DFT results

Calculations on Ga2AlP3 [I-4m2, #119] with G0W0@r2SCAN, before the exciton yield a calculated fundamental gap from G0W0 without electron–hole interaction of 2.50 eV. With r²SCAN, we obtain for a Li2ZnAl2(CN2)5(510) slab [C2221, #20] a surface energy per unit area of 0.54 J/m². With HSE, we obtain for ZnSnF6 [Fm-3m, #225] a N_v*K* (electrons, HSE06) of 1, a m_e* (HSE06, lightest direction) of 0.47 m0, a HSE06 conduction-band effective mass in the heavy-mass direction of 0.47 m0, an assured electron Fermi-surface complexity factor N_v*K* at the HSE06 level of 1 and an assured conduction-band density of states effective mass at the HSE06 level of 0.46 m0. With r²SCAN, we obtain for Ce2Ta3Nb3S12 [P-62m, #189] (temperature: 300) a proportion of heat-carrying phonon scattering due to four-phonon interactions in an r2SCAN BTE calculation at 300 K of 5.8 % and a cutoff MFP giving half of the total lattice thermal conductivity at 300 K by the BTE with the r2SCAN meta-GGA of 62.5 nm. Calculations on B5C2 [C2/c, #15] with HSE yield a calculated energy gap of 3.96 eV. Calculations on Sc7Ti2TaN10 [P2/m] with r²SCAN yield a formation enthalpy of -2.05 eV per atom. With r²SCAN, we obtain for PbCu2SiTe4 [P3121] a density ρ of 6.19 g/cm3, a signed distance to the hull of all other phases (positive above) of 81 meV per atom and a cohesive energy (E_coh) of 3.19 eV per atom. Calculations on vacancy-ordered double perovskite Rb2TiCl6 with an optimally tuned hybrid (PBE-based) yield a tuned fraction of short-range exact exchange of 41.0 % and a spread of the Wannier function used for tuning of 5.95 Å². With r2SCAN+rVV10, we obtain for InSiPS [Cmc21, #36] a K_0 of 33 GPa. Calculations on BaMg2WN4 [I-42m, #121] with r²SCAN yield a G-modulus of 52 GPa and an elastic modulus of 134 GPa. Calculations on CaO [Cmcm] with HSE yield a calculated minimum direct energy gap of 4.99 eV, a density ρ of 3.21 g/cm3 and a signed distance to the hull of all other phases (positive above) of 64 meV per atom. As measured, CaO (lime, cubic, Fm-3m) has a density of 3.4 g/cm³. As measured, CaO (phase not stated) has a smallest direct gap of 6.88 eV (2 K, at X). With GGA-PBEsol, we obtain for MgW6O12 [R3] an atomic volume of 12.8 Å³ per atom. With r2SCAN+rVV10, we obtain for BiTeI [F-43m, #216] a total magnetic moment per atom of 0.00 Bohr magnetons per atom. Calculations on BaHgS2 [I4/mcm, #140] with GGA-PBEsol yield a total magnetic moment per atom of 0.00 Bohr magnetons per atom. Calculations on ordered Sn0.1Ge0.5Si0.4 [P1, #1] with HSE yield a total magnetic moment per atom of 0.00 Bohr magnetons per atom. With r²SCAN, we obtain for Lu2SiO5 [P21/c, #14] a formation enthalpy of -3.60 eV per atom.